{"formula": "low-cristobalite SiO2(101) (single-silanol coverage: 4.9 nm⁻²)", "case": "band of the Hf-O stretch of O bonded to C and Hf (mixed with the O-C stretch of CH3 bonded to O; 2 modes per cell) at the reacting site before the step O-Hf(OMe)3* → O-HfH(OMe)2* + H2C=O (earlier: Hf(OMe)4 monomer binds at O-H and loses OMe as MeOH), cell area 1.6 nm²", "xc": "GGA-PBEsol", "mean length of the bonds involved in the stretch [Å]": 1.958}